| Crystal | Space group | System | Functional | Remark | Result |
|---|---|---|---|---|---|
| Mg in place of Ti paired with a vacancy of O at the 180° domain wall on (100) in tetragonal PbTiO3 | - | with a and b clamped to SrTiO3, charge 0, defect at (0.5, 0.5, 0.5) and (0.5, 0.5, 0) of the non-polar parent's cell, one defect per 65 Å² of wall | PBEsol on r2SCAN+rVV10 geometries | not checked against measurements; the defect partly reverses its neighbours | binding energy to the wall (positive if they attract) 0.061 eV |
| beta-gallia | - | Mg–S defect pair (Mg_Ga–S_O), charge 0, spin 1/2, on the O site with 3 Ga at a mean 1.91 Å and the Ga site with 6 O at a mean 2.00 Å, about C1 symmetry, nucleus: Ga with 6 O at 1.92 to 2.07 Å, 3.19 Å from the atom with the most spin | PBEsol on HSE06 geometries | this charge is never the stable one | quadrupole coupling eQVzz/h of ⁶⁹Ga 9.48 MHz; net spin on the atom (in its Voronoi cell) -0.002 electrons |
| hydroxyl-covered monoclinic HfO2(001) with a bridging OH density of 7.6 × 10¹⁴ cm⁻² | - | Hf atom (in Cl2HHfO; bonded to O and 2 Cl, and to 3 O of the surface) of the adsorbed product of the step O-HfCl3* + H2O → O-HfCl2(OH)* + HCl (earlier: HfCl4 binds at O-H and loses Cl as HCl), surface concentration Γ = 0.95 nm⁻² | r2SCAN ΔSCF on r2SCAN+rVV10 geometries | its lab check passed, but had no case like this; its calibration, in a metal, may not carry over; the product may have lower forms; less sure for a transition metal in a compound | core-level Hf 4f7/2 binding energy (from the vacuum level of the adsorbate-free surface, calibrated to one measured line) 21.89 eV |
| AlN | P63mc | interstitial H at the threading edge (a-type) dislocation, Burgers vector 1/3⟨11-20⟩, line along [0001], glide plane (1-100), core structure: 4 ring, one defect per 10.0 Å of line | HSE06 on r2SCAN geometries | the same calculation in r2SCAN missed its lab check in Si; the clean core has a lower form, which was corrected for; the core shifts or is rebuilt, so it depends on the defects' spacing | binding energy to the dislocation (positive if they attract, Fermi level 0.5 eV above the valence band) 2.22 eV; binding energy to the dislocation (positive if they attract, Fermi level 3.72 eV above the valence band) 2.78 eV |
| gas-phase reaction of PtCl2(CO) with PH3 giving the oxidative-addition product PtH(PH2)Cl2(CO) | - | - | r2SCAN-D4//ωB97X-D3(BJ) | the same calculation in ωB97M-V missed its lab check on transition metals' reaction enthalpies; a species has a lower, rearranged form; the bond is only partly broken in the product | reaction enthalpy at 298 K -93.4 kJ/mol |
| diamond cubic elemental silicon | - | vacancy–Li defect pair (V_Si–Li_i), +1 charge state, spin-1, near-C_3v symmetry | PBEsol on HSE06 geometries | such values missed their lab check; not corrected for spin contamination | zero-field splitting D (spin-spin part only) 607 MHz; size of the zero-field splitting E (spin-spin part only) 0.00 MHz |
| gaseous PHEt | - | name: ethylhydridophosphorus | binary-encounter-Bethe (BEB) theory on Hartree-Fock orbitals with an ωB97M-V threshold | this method missed its lab check | peak total electron-impact ionization cross section 9.64 Å² |
| sublimation 1/4 Zn4(C5H9O2)4(Et)4(s) → ZnC7H14O2(g) (C5H9O2 has SMILES [O-]CC1CCCO1) | - | molecular crystal, SG I41/a, 2 f.u./primitive cell | r2SCAN-D4//rev-vdW-DF2 | the same calculation in rev-vdW-DF2 missed its lab check on differences between like compounds | static sublimation energy (no vibrations) 141.1 kJ/mol; sublimation enthalpy at 298 K 138.1 kJ/mol |
| bare Ir(111) | - | C atom (bonded to H and 2 C, and to Ir of the surface; C-C 1.44 to 1.48 Å, C-surface Ir 2.21 Å) of intact adsorbed (1,3-cyclohexadiene)(methylcyclopentadienyl)iridium, coverage 0.98 per nm² | r2SCAN+rVV10 | partly dissociated, with a bond stretched by over 18% | bond length C-H 1.09 Å; height above the adsorbate-free surface's top heavy atom 2.1 Å |
| Ni occupying an Al site at the coincidence-site-lattice Σ3 (112)[1-10] symmetric tilt boundary in L1_2 Al3Sc | - | Al substitutional site, 0.3 Å off the boundary plane, 1 solute/1.64 nm² | DFT (r2SCAN) | not checked against measurements | segregation energy from a substitutional site in bulk Al3Sc (negative if bound) 0.00 eV |
| elemental ruthenium | P63/mmc | ordered substitutional alloy with Sn occupying 1/16 of the Ru sites, cell formula Ru15Sn, SG P-6m2, charge 0 | DFT (r2SCAN) | - | mean lattice constant a (of the host's cell) 2.726 Å; mean lattice constant c (of the host's cell) 4.313 Å |
| amorphous In-Zn mixed oxide with a molar In-to-Zn ratio of 5:1 | - | O atom (bonded to 2 In and 2 Zn; 2.64 Å from the defect) at interstitial H (charge +1; as a hydroxyl; nearest metals Zn at 2.3 Å, Zn at 2.3 Å, In at 2.5 Å, In at 2.6 Å and In at 2.7 Å) | DFT (r2SCAN) | not checked against measurements; a learned potential made the glass; without the cell's charged background, about 0.2 eV higher per unit of positive charge; with the core hole its sign may differ | initial-state O 1s binding-energy shift (relative to its element's mean in the defect-free film) 0.01 eV; initial-state O 1s binding-energy shift (relative to the same atom without the defect) 0.07 eV |
| transition state of the gas-phase abstraction Co(EtCp)2 + H → Co(cyclo[C(CH2CH2)CHCHCHCH])(EtCp) + H2 | - | on the triplet potential energy surface | ωB97X-D3(BJ) | - | C-H distance (breaking bond) 1.40 Å; C-H Mayer bond order (breaking bond) 0.44; H-H distance (forming bond) 0.92 Å; H-H Mayer bond order (forming bond) 0.56 |
| a-InGaZnO4 obtained at a quenching rate of 3 K ps⁻¹ | - | Ga atom (with a share of the trapped electrons; neighbours O at 1.88, 1.93 and 1.94 Å; nearest metal Zn at 2.40 Å; 1.53 Å from the defect) at an O vacancy with one H 3.6 Å away (charge -1; as H on metal; the missing O was bonded to 2 In and 1 Zn; the metals nearest to the vacant site are Zn at 1.4 Å, Ga at 1.5 Å, In at 2.4 Å, Zn at 2.9 Å and Zn at 3.5 Å) | HSE06 on r2SCAN geometries | such values missed their lab check; a learned potential made the glass; metals trap two of the electrons, and in HSE06 such forms are almost never as stable as charge +1 | quadrupole coupling C_Q of ⁷¹Ga -32.3 MHz; field-gradient asymmetry η 0.44 |
| clean InP(110) | - | reaction AsH2C(CH3)3(g) → AsH2* + C(CH3)3* (dissociative adsorption; AsH2 goes to the In atom and C(CH3)3 to the P atom) at two bonded surface atoms (bare In and bare P), 1.47 nm² cell | r2SCAN+rVV10 | - | zero-point correction to the adsorption energy before reaction 0.01 eV; zero-point correction to the reaction energy (from the separated reactants to the product) -0.02 eV |
| atomic F adlayer on the Al/Cu-terminated θ-CuAl2(101) surface | - | A = 1.41 nm² | RPBE//rev-vdW-DF2 | not checked against measurements; the surface itself rearranges; at best metastable in rev-vdW-DF2; may be far too high, as forms that rebuild the surface were set aside | mean formation energy per adsorbate (12.8 per nm², against F2(g)) -3.89 eV |